DFT results

Within DFT (r2SCAN), the F–H complex (F_O–H_i) in zircon-type ZrSiO4 (charge -1, C1 symmetry, local vibrational mode: the 2nd highest of 4, a bend or wag of H across its bond to Si) is found to have a share of the mode's kinetic energy (on the defect's H) of 0.95, a share of the mode's kinetic energy (on the defect's F) of 0.02, a share of the mode's kinetic energy (on a nearby O) of 0.02 and an angle of the motion from the c axis (for the defect's H) of 52 degrees.
polar o-phase Hf0.5Zr0.5O2 (Pca2_1) doped with Sc on 6.25% of cation sites, with 1.56% of the O sites vacant for charge compensation and a further 3.12% vacant uncompensated (zero external stress, one Hf15Zr15Sc2O61 SQS supercell, one domain, index 1 for the long axis and 3 for the polar axis, pointing along P relative to fluorite) was studied in DFT (r2SCAN) (remark: not checked against measurements), where its elastic constant C44 equals 83 GPa, its elastic constant C55 equals 78 GPa and its elastic constant C66 equals 112 GPa.
Within r2SCAN+rVV10, an M-phase (P21/c) HfO2 (001) film with 8 layers of metal ions and vacuum on both sides (lateral cell dimensions optimized, as-cut areas used, no adsorbates) (remark: not checked against measurements) is found to have an effective coordination number in cation layer 1 (counted from the surface, mean of both faces) of 4.9, an effective coordination number in cation layer 2 (counted from the surface, mean of both faces) of 6.3, an effective coordination number in cation layer 3 (counted from the surface, mean of both faces) of 6.5 and an effective coordination number in cation layer 4 (counted from the surface, mean of both faces) of 6.6.
Within r2SCAN ΔSCF on r2SCAN+rVV10 geometries, a surface Ru atom (bonded to 2 H and 9 Ru; level with the adsorbate-free surface's top heavy atom) beside reacted H2 (split into 2 × H (on Ru)) on bare Ru(0001) (coverage 0.99 per nm²) (remark: other products may be lower) is found to have a core-level Ru 3d5/2 binding energy (from the Fermi level, calibrated to one measured line) of 279.72 eV, a core-level Ru 3d5/2 binding-energy shift (relative to the substrate's own line) of -0.27 eV, an initial-state part of the Ru 3d5/2 shift (relative to the substrate's own line) of -0.20 eV and a final-state (screening) part of the Ru 3d5/2 shift (relative to the substrate's own line) of -0.07 eV.
An O atom (bonded to C, and to Si and Ti of the surface) of intact adsorbed HCOOH on bare C54-TiSi2(001) (coverage 0.64 per nm²) was studied in PBEsol ΔSCF on r2SCAN+rVV10 geometries (remark: not checked against measurements; the thin slab distorts; the surface is metastable, as it has a lower form), where its core-level O 1s binding-energy shift (relative to O bonded to C in gaseous HCOOH, after adding the adsorbate-free surface's work function) equals -2.86 eV.
Within HSE06 on r2SCAN geometries, a Zn atom (neighbours O at 1.93, 1.95 and 1.97 Å; nearest metal Zn at 2.74 Å; 1.89 Å from the defect) at an O vacancy (charge +1; the missing O was bonded to 1 In and 2 Zn; nearest metals Zn at 1.7 Å, Zn at 1.9 Å, In at 2.1 Å, Zn at 3.4 Å and Zn at 3.5 Å) in amorphous oxide of In and Zn in the atomic ratio 1:1 (remark: a learned potential made the glass; this form is never the stable one in HSE06) is found to have a net s spin on the atom (in its PAW sphere) of 0.026 electrons, a net p spin on the atom (in its PAW sphere) of 0.037 electrons and a net d spin on the atom (in its PAW sphere) of 0.003 electrons.
Hf-alloyed SrTiO3 perovskite with 1 Hf on the Ti sublattice per 4 formula units (stress-free, space group P1, pseudocubic axes a ≤ b ≤ c) was studied in r2SCAN+rVV10 (remark: not checked against measurements; its symmetry isn't settled; omits the quantum motion that keeps real SrTiO3 non-polar; includes local shifts around the defects), where its mean polar displacement of Ti along a equals 0.024 Å, its mean polar displacement of Ti along b equals 0.023 Å and its mean polar displacement of Ti along c equals 0.080 Å.
Within transition-state theory on r2SCAN+rVV10, the reaction Zr(NMe2)4 → C8H23N4Zr* + H* (by C-H scission, on the surface's metal atoms; Zr(NMe2)4 = tetrakis(dimethylamido)zirconium) at a full inhibitor layer of acetic acid (bound by AcOH → C2H3O2* + ½ H2; 5.6 per nm²) on pristine TiN(100) (in-plane cell area 1.78 nm², pressure of the gas 10 Pa) (remark: not checked against measurements; from a constrained structure, not a true saddle; its electronic state is in doubt; with estimated vibrations) is found to have a log10 of the prefactor of the reaction from the adsorbed state in s⁻¹ (250 °C) of 7.4 and a log10 of the rate constant of the reaction from the adsorbed state in s⁻¹ (250 °C) of -20.5.
Within ωB97M-V//ωB97X-D3(BJ), the gas-phase dissociation Ir(hfac)(C2H4)2 → Ir(hfac)(C2H4) + C2H4 (hfac: hexafluoroacetylacetonato) (remark: not checked against measurements) is found to have a bond dissociation energy at 0 K of 2.32 eV.
Within r2SCAN+rVV10, Er-doped, O-deficient tetragonal ZrO2 (P42/nmc) with Er on 6.25% of cation sites and compensating vacancies on 1.56% of O sites (epitaxially strained to the (001) plane of the polar phase at 0% biaxial strain, in its own lowest-energy orientation, single Zr30Er2O63 SQS) (remark: not checked against measurements) is found to have a mean optical permittivity of 5.01.
the gas-phase reaction SiH3(SiCl3) → SiH3 + SiCl3 was studied in a collision-limit estimate on CCSD(T)//PBE0-D3(BJ) (remark: not checked against measurements), where its log10 of an upper bound on the high-pressure rate constant in s⁻¹ (200 °C) equals -17.2, its log10 of an upper bound on the high-pressure rate constant in s⁻¹ (300 °C) equals -11.0 and its log10 of an upper bound on the high-pressure rate constant in s⁻¹ (400 °C) equals -6.6.
the aqueous reaction Si(NH2)2(OH)-NH2 + F⁻ (Si–N cleavage, SiN_x cluster model) (with 3 extra explicit water molecules and 1 M etchant, via an associative route) was studied in PBE0-D3(BJ)/SMD//B3LYP-D4 (remark: this method missed its lab check), where its Gibbs energy of the product complex relative to the separated reactants (25 °C) equals -6.4 kJ/mol.